1. orthorhombic tantalum copper germanide TaCuGe in Pnma: r²SCAN Ge 4p orbital occupancy per atom 3.3, occupied Ge 4p band center relative to the Fermi level -4.58 eV
2. orthorhombic PbB$_4$S$_7$ in Pmn2$_1$: r²SCAN Pb 6s orbital occupancy per atom 2.0, mean energy of the filled lead 6s states measured from the valence band edge -6.88 eV, Pb 6p orbital occupancy per atom 1.5, B 2p orbital occupancy per atom 2.3, S 3p orbital occupancy per atom 4.3, mean energy of the filled sulfur 3p states measured from the valence band edge -3.31 eV
3. tetragonal potassium barium plutonium fluoride K$_2$BaPuF$_8$ in I$\bar{4}$m2: r²SCAN+U K 3p orbital occupancy per atom 6.0, mean energy of the filled potassium 3p states measured from the valence band edge -10.27 eV, Ba 5p orbital occupancy per atom 5.9, mean energy of the filled barium 5p states measured from the valence band edge -9.49 eV, Pu 6d orbital occupancy per atom 1.1, mean energy of the filled plutonium 6d states measured from the valence band edge -3.31 eV
4. orthorhombic sodium lithium copper sulfide NaLi$_2$CuS$_2$ in Ibam: r²SCAN Cu 3d orbital occupancy per atom 9.7, mean energy of the filled copper 3d states measured from the valence band edge -1.28 eV, S 3p orbital occupancy per atom 5.3, mean energy of the filled sulfur 3p states measured from the valence band edge -2.37 eV
5. trigonal iron titanium iridium oxide FeTiIrO$_6$ in P$\bar{3}$1c: r²SCAN+U Fe 3d orbital occupancy per atom 5.6, occupied Fe 3d band center relative to the Fermi level -6.91 eV, Ti 3d orbital occupancy per atom 1.9, occupied Ti 3d band center relative to the Fermi level -4.64 eV, Ir 5d orbital occupancy per atom 6.4, occupied Ir 5d band center relative to the Fermi level -4.64 eV
6. hexagonal Rh-Pd-Sn compound Rh$_5$PdSn$_3$ in P6$_3$/mcm: r²SCAN Rh 4d orbital occupancy per atom 8.4, occupied Rh 4d band center relative to the Fermi level -2.37 eV, Pd 4d orbital occupancy per atom 9.4, occupied Pd 4d band center relative to the Fermi level -2.66 eV, Sn 5s orbital occupancy per atom 1.3, occupied Sn 5s band center relative to the Fermi level -8.31 eV
7. C12H8N2NaO8P in P-1: r²SCAN+rVV10 C 2p orbital occupancy per atom 2.8, mean energy of the filled carbon 2p states measured from the valence band edge -4.56 eV, P 3p orbital occupancy per atom 1.1, mean energy of the filled phosphorus 3p states measured from the valence band edge -5.07 eV, O 2p orbital occupancy per atom 4.6, mean energy of the filled oxygen 2p states measured from the valence band edge -3.19 eV
8. Y2NiAu in P21/m: r²SCAN Y 4d orbital occupancy per atom 2.1, occupied Y 4d band center relative to the Fermi level -2.11 eV, Ni 3d orbital occupancy per atom 8.9, occupied Ni 3d band center relative to the Fermi level -1.64 eV, Au 5d orbital occupancy per atom 9.5, occupied Au 5d band center relative to the Fermi level -5.42 eV